Relaxed structures from a DFT study of interstitial Be at the threading screw (c-type) dislocation in AlN (P63mc)

They can include metastable forms and reference structures, such as a clean host or a free molecule. Learned potentials proposed many of the starting structures, and made any amorphous part.

The defect in the dipole's cell (Al336BeN336, charge +1, net moment 1 μB), relaxed in r2SCAN:
673
Lattice="17.0646 -18.8737 2.4891 20.2065 18.8737 -2.4891 0 0 9.9566" pbc="T T T"
N 26.653 11.675 -1.412
N 17.386 11.677 -1.314
N 15.855 14.341 -1.27
N 20.473 11.687 -1.192
N 23.565 11.687 -1.228
N 18.93 14.398 -1.062
Al 14.234 9.896 -1.025
N 22.025 14.397 -1.026
Al 26.676 9.875 -0.872
Al 15.802 7.227 -0.831
Al 25.116 7.185 -0.758
Al 17.359 9.882 -0.761
Al 15.807 12.54 -0.802
N 20.469 17.099 -0.754
Al 18.902 7.188 -0.656
Al 20.463 9.88 -0.65
Al 23.569 9.882 -0.69
Al 25.131 12.573 -0.666
Al 17.344 4.506 -0.572
Al 23.564 4.485 -0.552
Al 22.01 7.183 -0.633
Al 18.917 12.573 -0.6
Al 22.024 12.576 -0.559
Al 20.449 4.494 -0.489
Al 17.369 15.254 -0.454
Al 20.478 15.267 -0.353
N 34.346 1.793 -0.169
N 4.917 4.507 -0.102
Al 1.811 0.881 0.12
Al 4.908 0.884 0.104
N 7.984 4.624 0.093
Al 14.104 -0.922 0.185
Al 26.48 -0.942 0.155
Al 35.966 0.872 0.196
N 9.339 2.084 0.174
Al 7.95 0.931 0.253
N 31.071 1.726 0.28
N 32.825 4.477 0.269
Al 32.798 0.845 0.39
N 9.602 7.222 0.391
Al 15.759 -3.583 0.48
Al 6.462 3.6 0.484
N 11.162 9.917 0.53
N 11.067 -4.509 0.6
Al 29.595 -1.555 0.643
N 11.162 4.518 0.58
N 29.789 -4.496 0.667
Al 11.068 1.506 0.669
N 29.719 4.505 0.697
Al 12.662 -3.53 0.819
Al 7.984 6.359 0.801
N 12.712 7.222 0.751
Al 26.585 -6.363 0.858
Al 28.046 -3.842 0.852
Al 9.454 3.782 0.879
N 28.192 7.187 0.88
N 14.262 9.921 0.878
N 12.874 1.971 1.026
Al 31.303 3.553 0.981
N 26.64 9.872 1.028
N 7.987 -4.49 1.062
N 28.144 1.836 1.143
N 26.605 4.51 1.101
N 14.281 4.564 1.085
N 15.818 7.222 1.07
N 25.081 7.19 1.139
N 17.37 9.9 1.138
N 15.828 12.599 1.093
Al 11.134 -6.291 1.181
N 31.4 -1.904 1.21
N 9.571 -1.735 1.23
Al 11.121 6.317 1.158
N 18.903 7.183 1.244
N 23.548 9.892 1.211
N 25.102 12.592 1.236
Al 9.577 -8.997 1.326
Al 29.746 -6.288 1.269
N 17.343 4.478 1.328
N 23.535 4.476 1.35
Al 29.782 6.291 1.295
N 21.996 7.181 1.268
Al 12.675 9.013 1.31
N 20.459 9.89 1.25
N 18.924 12.598 1.299
N 22.012 12.596 1.341
N 4.916 -4.481 1.359
N 20.439 4.473 1.412
N 17.396 15.299 1.441
Al 9.573 -3.618 1.515
N 6.441 -1.777 1.538
N 25.068 1.783 1.513
Al 12.704 3.691 1.548
Al 28.19 3.66 1.542
Al 28.226 8.98 1.47
Al 14.227 11.706 1.48
N 20.477 15.297 1.545
Al 8.025 -6.304 1.557
N 15.763 1.752 1.562
N 18.87 1.77 1.643
N 21.975 1.772 1.637
Al 26.656 6.31 1.629
Al 14.237 6.353 1.566
Al 15.789 9.014 1.62
Al 31.352 -3.648 1.677
N 3.366 -1.774 1.691
N 34.412 -1.765 1.707
Al 29.652 1.006 1.671
Al 25.109 8.982 1.716
Al 26.662 11.647 1.671
Al 17.333 6.3 1.802
Al 23.552 6.29 1.842
Al 18.9 8.985 1.8
Al 22.008 8.983 1.832
Al 17.358 11.68 1.765
Al 15.814 14.361 1.789
Al 6.482 -3.611 1.926
N 20.384 -0.924 1.941
N 23.439 -0.929 1.94
Al 15.769 3.61 1.899
Al 25.097 3.61 1.919
Al 20.445 6.289 1.898
Al 20.464 11.676 1.885
Al 23.568 11.677 1.851
N 17.282 -0.93 1.968
N 26.354 -0.899 1.996
N 1.804 0.92 2.021
N 4.909 0.93 2.01
Al 18.925 14.363 2.018
Al 3.377 -3.605 2.095
N 14.081 -0.977 2.104
N 29.17 -0.711 2.135
N 7.955 0.945 2.118
Al 26.589 0.915 2.142
N 35.953 0.919 2.09
Al 18.878 3.601 2.053
Al 21.988 3.599 2.057
Al 22.028 14.368 2.052
N 18.856 -3.617 2.234
N 21.964 -3.619 2.237
Al 7.892 -0.882 2.23
Al 10.672 -0.703 2.208
Al 14.131 0.949 2.173
Al 17.306 0.91 2.314
Al 20.417 0.908 2.332
Al 23.521 0.908 2.292
N 32.762 0.925 2.299
Al 20.497 17.06 2.322
N 18.867 -14.383 2.352
N 20.419 -6.303 2.417
N 15.743 -3.622 2.375
N 25.075 -3.621 2.364
Al 32.794 -0.994 2.373
Al 1.822 -0.914 2.408
Al 4.91 -0.912 2.352
Al 35.983 -0.921 2.432
N 10.984 1.013 2.437
N 6.479 3.626 2.39
N 15.74 -14.39 2.466
N 17.311 -11.699 2.528
N 20.424 -11.684 2.487
N 18.868 -8.998 2.515
N 21.976 -8.982 2.539
N 17.31 -6.308 2.48
N 23.536 -6.309 2.502
N 23.523 -11.643 2.598
N 15.761 -9.014 2.636
Al 18.84 -1.786 2.636
Al 21.918 -1.787 2.634
N 14.196 -11.696 2.715
N 25.099 -8.99 2.717
N 14.205 -6.346 2.687
N 12.633 -3.684 2.724
N 28.152 -3.686 2.706
Al 27.804 -1.866 2.662
Al 15.726 -1.77 2.71
Al 24.925 -1.785 2.719
Al 3.363 1.781 2.695
N 9.558 3.708 2.738
N 8.03 6.338 2.7
N 26.64 -6.319 2.76
Al 6.444 1.79 2.781
Al 17.324 -15.301 2.911
Al 20.428 -15.296 2.871
N 12.645 -9.002 2.895
Al 17.315 -4.486 2.95
Al 20.409 -4.486 2.884
Al 34.411 1.748 2.867
N 31.292 3.644 2.875
Al 18.878 -12.602 3.045
N 11.085 -11.689 3.017
Al 23.506 -4.492 2.95
Al 9.497 1.863 3.045
Al 4.914 4.488 2.974
Al 14.216 -15.31 3.107
Al 21.974 -12.586 3.081
Al 17.331 -9.906 3.149
Al 20.424 -9.891 3.102
Al 18.873 -7.192 3.058
Al 21.966 -7.182 3.075
N 11.087 -6.31 3.082
N 11.163 6.295 3.058
Al 15.776 -12.606 3.161
Al 23.513 -9.867 3.211
N 9.54 -8.998 3.224
Al 15.785 -7.214 3.19
N 29.79 -6.228 3.171
Al 14.237 -4.544 3.168
Al 26.584 -4.516 3.228
Al 7.982 4.534 3.225
N 29.746 6.29 3.197
N 12.713 8.996 3.21
Al 14.23 -9.902 3.337
Al 25.062 -7.195 3.252
Al 12.72 -1.962 3.311
Al 32.902 4.516 3.314
Al 12.673 -12.598 3.414
N 9.43 -3.726 3.384
N 12.671 3.535 3.446
N 28.118 3.696 3.434
N 28.198 8.98 3.37
N 14.264 11.712 3.377
Al 26.638 -9.862 3.459
Al 12.681 -7.209 3.48
N 7.964 -6.334 3.458
Al 31.429 1.919 3.461
N 14.251 6.286 3.46
N 26.621 6.316 3.53
Al 9.57 7.21 3.462
N 15.808 8.995 3.518
Al 11.128 -9.9 3.635
Al 28.192 -7.162 3.564
N 31.39 -3.502 3.593
N 25.09 8.986 3.616
Al 11.128 9.915 3.608
N 26.644 11.663 3.572
Al 11.103 -4.52 3.667
N 29.668 1.247 3.694
Al 11.078 4.511 3.677
N 17.348 6.276 3.701
N 23.541 6.272 3.745
N 18.91 8.979 3.699
N 22.005 8.98 3.733
N 17.374 11.691 3.661
N 15.835 14.414 3.676
Al 9.573 -7.214 3.842
Al 29.729 -4.434 3.756
N 6.44 -3.577 3.836
N 10.965 -1.364 3.8
N 15.785 3.568 3.79
N 25.08 3.574 3.829
Al 29.77 4.511 3.776
N 20.447 6.273 3.798
Al 12.666 7.207 3.839
N 20.468 11.688 3.787
N 23.56 11.693 3.752
Al 29.492 -0.588 3.897
N 18.929 14.396 3.92
N 3.357 -3.575 3.995
N 26.593 0.88 4.019
N 18.884 3.575 3.951
N 21.984 3.571 3.957
Al 28.221 7.196 3.953
Al 14.227 9.907 3.954
N 22.027 14.399 3.954
N 7.912 -0.863 4.076
N 14.122 0.868 4.087
Al 14.198 4.497 4.138
Al 15.777 7.201 4.146
Al 26.668 9.871 4.111
Al 7.978 -4.598 4.179
Al 9.293 -2.056 4.206
N 17.304 0.877 4.207
N 20.422 0.879 4.232
N 23.525 0.874 4.196
Al 12.455 1.77 4.243
Al 28.02 2.013 4.197
Al 26.623 4.568 4.205
Al 25.097 7.207 4.223
Al 17.346 9.885 4.214
Al 15.799 12.581 4.157
N 20.495 17.101 4.223
N 1.824 -0.879 4.306
N 4.897 -0.876 4.251
N 32.964 -0.861 4.299
N 36.021 -0.874 4.325
Al 18.888 7.187 4.32
Al 21.999 7.187 4.347
Al 20.455 9.881 4.328
Al 23.561 9.889 4.29
Al 25.129 12.577 4.313
Al 4.918 -4.507 4.438
Al 17.313 4.497 4.403
Al 23.543 4.496 4.43
Al 18.913 12.573 4.38
Al 22.021 12.578 4.421
N 18.877 -1.815 4.535
N 21.98 -1.814 4.535
Al 20.433 4.494 4.489
Al 17.374 15.261 4.527
N 15.796 -1.828 4.605
N 25.09 -1.808 4.617
N 28.223 -1.734 4.609
N 3.388 1.809 4.595
Al 15.704 1.806 4.582
Al 25.084 1.804 4.615
Al 20.482 15.268 4.624
Al 31.528 -1.884 4.697
Al 6.448 -1.809 4.677
N 6.525 1.813 4.683
Al 18.858 1.807 4.713
Al 21.978 1.804 4.715
N 17.315 -15.271 4.809
N 20.431 -15.264 4.771
N 17.322 -4.515 4.849
N 20.43 -4.505 4.784
Al 3.373 -1.812 4.776
Al 34.494 -1.825 4.758
N 34.452 1.817 4.763
N 18.878 -12.585 4.945
N 23.555 -4.503 4.852
N 9.704 1.865 4.902
N 4.942 4.5 4.876
N 14.195 -15.281 4.999
N 21.99 -12.568 4.982
N 17.326 -9.907 5.048
N 20.434 -9.887 5.003
N 18.878 -7.202 4.958
N 21.991 -7.188 4.976
Al 17.336 -0.883 5.041
Al 20.423 -0.885 5.023
Al 23.519 -0.876 5.043
N 15.76 -12.591 5.06
N 23.547 -9.866 5.11
N 15.783 -7.239 5.089
N 25.116 -7.183 5.149
N 14.262 -4.624 5.064
N 26.701 -4.467 5.119
N 12.912 -2.082 5.143
Al 26.656 -0.876 5.064
Al 1.838 0.882 5.099
Al 4.948 0.881 5.093
N 8.061 4.524 5.115
Al 17.324 -17.098 5.221
N 14.209 -9.896 5.236
Al 14.301 -0.927 5.213
Al 8.137 0.926 5.183
Al 36.02 0.879 5.168
N 32.898 4.566 5.214
N 12.653 -12.567 5.307
Al 18.878 -3.583 5.313
Al 21.978 -3.584 5.312
N 31.513 1.991 5.297
Al 18.881 -14.399 5.43
N 26.676 -9.868 5.358
N 12.65 -7.218 5.382
Al 15.785 -3.599 5.441
Al 32.984 0.906 5.412
N 9.614 7.207 5.36
Al 15.779 -14.406 5.542
N 11.096 -9.901 5.535
N 28.247 -7.166 5.46
Al 20.427 -6.282 5.496
Al 25.079 -3.577 5.452
Al 6.486 3.584 5.478
N 11.16 9.901 5.508
Al 17.334 -11.704 5.606
Al 20.429 -11.689 5.565
Al 18.881 -8.992 5.592
Al 21.975 -8.976 5.62
Al 17.335 -6.293 5.554
Al 23.53 -6.279 5.587
N 11.09 -4.513 5.565
N 29.814 -4.418 5.65
Al 11.188 -1.496 5.648
N 11.181 4.513 5.571
Al 23.517 -11.663 5.686
Al 15.795 -9.012 5.716
N 9.543 -7.21 5.743
N 29.759 4.483 5.683
N 12.708 7.205 5.736
Al 14.239 -11.688 5.79
Al 25.084 -8.975 5.795
Al 14.267 -6.355 5.781
Al 26.644 -6.268 5.825
Al 28.191 -3.465 5.806
Al 9.585 3.538 5.799
Al 8.023 6.302 5.771
Al 12.798 -3.777 5.853
Al 29.855 1.41 5.916
N 28.196 7.191 5.854
N 14.264 9.899 5.853
Al 12.682 -9.003 5.973
N 9.381 -1.965 6.017
N 28.08 1.91 6.033
Al 31.442 3.708 6.017
N 14.269 4.495 6.021
N 15.812 7.197 6.042
N 26.652 9.891 6.01
Al 11.132 -11.686 6.102
Al 11.133 -6.309 6.148
N 7.975 -4.557 6.083
N 26.621 4.525 6.107
Al 11.118 6.295 6.147
N 25.087 7.197 6.123
N 17.376 9.876 6.112
N 15.858 12.545 6.054
Al 29.736 -6.235 6.241
N 12.683 1.744 6.186
N 18.908 7.176 6.221
N 22.003 7.177 6.248
N 20.464 9.887 6.229
N 23.553 9.897 6.19
N 25.114 12.602 6.212
Al 9.579 -8.999 6.302
N 4.915 -4.474 6.338
N 17.345 4.48 6.306
N 23.55 4.461 6.331
Al 29.786 6.295 6.265
Al 12.677 8.999 6.286
N 18.93 12.591 6.28
N 22.019 12.598 6.32
N 20.448 4.469 6.39
Al 28.234 8.987 6.449
Al 14.241 11.681 6.445
N 17.399 15.289 6.429
Al 9.552 -3.682 6.54
N 31.386 -1.679 6.547
N 25.128 1.727 6.522
N 15.813 1.779 6.486
Al 12.682 3.625 6.476
Al 14.231 6.307 6.519
N 20.486 15.297 6.521
Al 8.019 -6.345 6.56
N 6.493 -1.747 6.573
N 18.893 1.77 6.614
N 22.003 1.761 6.618
Al 28.197 3.663 6.568
Al 26.662 6.322 6.621
Al 15.79 8.994 6.592
Al 26.686 11.68 6.649
Al 31.325 -3.599 6.699
N 3.386 -1.77 6.677
N 34.492 -1.772 6.657
Al 25.118 8.993 6.697
Al 17.374 11.649 6.742
Al 17.337 6.297 6.78
Al 23.561 6.284 6.821
Al 18.907 8.975 6.777
Al 22.015 8.981 6.81
Al 23.579 11.683 6.829
Al 15.868 14.27 6.788
Al 6.489 -3.606 6.906
N 17.337 -0.93 6.945
N 20.436 -0.927 6.922
N 23.558 -0.939 6.933
Al 15.776 3.613 6.877
Al 25.117 3.584 6.897
Al 20.451 6.285 6.876
Al 20.473 11.673 6.864
N 26.788 -1.027 6.997
N 1.831 0.922 7
N 4.953 0.931 6.988
Al 18.887 3.6 7.027
Al 22 3.592 7.037
Al 18.937 14.361 6.995
Al 22.039 14.372 7.03
N 17.34 -17.064 7.12
Al 3.382 -3.602 7.079
N 14.298 -0.937 7.076
Al 26.723 0.882 7.129
N 35.994 0.925 7.073
N 8.161 0.98 7.104
N 18.877 -3.617 7.213
N 21.989 -3.622 7.21
Al 8.127 -0.945 7.176
Al 11.57 0.729 7.169
Al 14.358 0.89 7.184
N 18.885 -14.38 7.33
N 15.769 -3.624 7.346
N 25.107 -3.639 7.34
Al 4.95 -0.909 7.335
Al 17.347 0.911 7.287
Al 20.441 0.907 7.311
Al 23.557 0.9 7.286
N 32.934 0.938 7.279
Al 20.5 17.059 7.304
N 15.771 -14.375 7.442
N 20.43 -6.305 7.396
N 11.277 -0.988 7.404
Al 1.843 -0.912 7.389
Al 33.011 -0.898 7.38
Al 36.027 -0.915 7.419
N 6.5 3.621 7.374
N 17.324 -11.693 7.506
N 20.437 -11.687 7.466
N 18.876 -8.998 7.493
N 21.987 -8.99 7.519
N 17.321 -6.309 7.456
N 23.545 -6.307 7.484
Be 30.373 -0.669 7.532
N 23.548 -11.674 7.582
N 15.771 -9.004 7.616
Al 18.881 -1.786 7.617
Al 21.981 -1.792 7.608
N 14.219 -11.667 7.69
N 25.106 -8.997 7.69
N 14.222 -6.332 7.681
N 26.663 -6.328 7.711
N 12.694 -3.698 7.711
N 28.236 -3.653 7.714
Al 15.804 -1.787 7.731
Al 25.113 -1.793 7.655
N 29.891 0.889 7.654
Al 3.389 1.781 7.67
Al 6.515 1.771 7.716
N 9.613 3.689 7.705
N 8.041 6.344 7.663
Al 20.446 -15.296 7.848
Al 17.344 -15.297 7.889
N 12.649 -8.993 7.873
Al 17.332 -4.49 7.924
Al 20.426 -4.486 7.861
Al 23.527 -4.487 7.936
Al 34.462 1.78 7.881
N 31.332 3.605 7.907
Al 18.888 -12.6 8.024
N 11.097 -11.679 8.003
Al 18.881 -7.192 8.036
N 11.092 -6.284 8.049
Al 12.753 -1.851 8.008
Al 4.924 4.479 7.955
N 11.166 6.312 8.049
Al 14.252 -15.288 8.067
Al 15.789 -12.594 8.137
Al 21.986 -12.594 8.062
Al 17.338 -9.902 8.129
Al 20.431 -9.894 8.081
Al 21.975 -7.186 8.054
N 29.787 -6.278 8.145
Al 23.527 -9.885 8.185
N 9.545 -8.981 8.203
Al 15.797 -7.207 8.177
Al 25.077 -7.197 8.216
Al 14.267 -4.526 8.195
Al 26.625 -4.522 8.157
Al 8.009 4.544 8.154
N 29.746 6.265 8.163
N 12.717 8.999 8.187
Al 14.239 -9.885 8.318
Al 28.21 -1.918 8.273
Al 31.351 1.768 8.258
Al 9.524 1.967 8.296
N 12.823 3.732 8.347
Al 32.918 4.49 8.334
N 28.202 8.969 8.348
N 14.273 11.689 8.349
Al 12.708 -12.554 8.398
Al 26.638 -9.878 8.434
N 9.583 -3.522 8.438
N 14.292 6.338 8.421
Al 9.57 7.207 8.445
Al 12.684 -7.198 8.454
Al 28.189 -7.181 8.543
N 8.005 -6.277 8.455
N 31.467 -3.739 8.534
N 28.207 3.53 8.458
N 26.65 6.268 8.516
N 15.823 9.005 8.494
Al 11.13 -9.888 8.616
Al 11.148 4.522 8.636
N 25.102 8.975 8.594
Al 11.126 9.895 8.587
Al 11.176 -4.5 8.663
Al 29.777 -4.506 8.735
N 17.362 6.283 8.683
N 23.553 6.263 8.72
N 18.92 8.976 8.679
N 22.012 8.976 8.711
Al 9.59 -7.195 8.833
N 6.471 -3.563 8.796
N 29.923 -1.385 8.838
N 11.282 1.379 8.771
N 25.101 3.547 8.791
N 15.816 3.581 8.787
Al 29.798 4.487 8.762
N 20.458 6.271 8.776
Al 12.682 7.216 8.806
N 18.904 3.574 8.927
N 21.999 3.567 8.935
Al 28.231 7.182 8.938
N 3.374 -3.574 8.976
N 26.7 0.806 9.037
N 14.336 0.871 9.032
Al 8.06 -4.488 9.136
N 8.135 -0.863 9.091
Al 14.279 4.601 9.137
Al 9.806 -1.763 9.248
N 4.95 -0.875 9.227
N 32.986 -0.878 9.239
N 17.358 0.877 9.187
N 20.443 0.877 9.21
N 23.552 0.868 9.18
Al 28.335 1.756 9.164
Al 12.958 2.062 9.17
Al 26.672 4.487 9.17
Al 31.58 -2.044 9.319
N 1.834 -0.882 9.287
N 36.014 -0.883 9.316
Al 4.947 -4.496 9.414
N 25.003 -1.855 9.536
N 18.843 -1.815 9.516
N 21.941 -1.825 9.502
Al 6.555 -1.802 9.591
N 15.713 -1.813 9.633
N 3.356 1.809 9.569
N 6.447 1.828 9.613
Al 15.809 1.811 9.623
Al 25.141 1.791 9.572
N 20.443 -15.264 9.748
Al 3.403 -1.809 9.747
Al 18.892 1.809 9.699
Al 21.999 1.803 9.694
N 17.328 -15.267 9.789
N 17.294 -4.507 9.827
N 20.41 -4.507 9.762
N 23.518 -4.52 9.835
Al 34.478 -1.827 9.766
N 18.878 -12.582 9.924
N 18.864 -7.199 9.937
N 12.531 -1.86 9.867
N 14.217 -15.268 9.971
N 15.764 -12.583 10.038
N 21.991 -12.577 9.961
N 17.317 -9.897 10.028
N 20.428 -9.89 9.981
N 21.974 -7.197 9.953
N 26.575 -4.65 10.05
Al 17.294 -0.881 10.03
Al 20.398 -0.888 9.998
Al 23.476 -0.896 9.996
N 23.534 -9.883 10.083
N 15.756 -7.21 10.074
N 25.077 -7.237 10.117
N 14.18 -4.523 10.086
N 27.869 -2.134 10.115
Al 17.347 -17.094 10.203
N 14.203 -9.895 10.217
N 12.657 -12.587 10.299
N 26.67 -9.877 10.338
Al 18.858 -3.583 10.29
Al 21.956 -3.587 10.291
Al 18.889 -14.397 10.408
N 12.634 -7.209 10.351
Al 25.053 -3.61 10.41
Al 15.789 -14.395 10.519
Al 20.429 -11.692 10.543
N 11.093 -9.903 10.514
N 28.229 -7.192 10.452
Al 17.321 -6.285 10.537
Al 20.416 -6.283 10.473
Al 17.334 -11.697 10.585
Al 18.875 -8.989 10.571
Al 21.969 -8.982 10.595
Al 23.514 -6.296 10.556
Al 23.519 -11.673 10.655
Al 15.782 -8.997 10.696
N 9.546 -7.204 10.73
Al 14.238 -11.69 10.774
Al 25.066 -9.004 10.772
Al 14.224 -6.3 10.753
Al 12.678 -8.994 10.951
Al 11.129 -11.694 11.076
N 17.299 -17.071 12.104
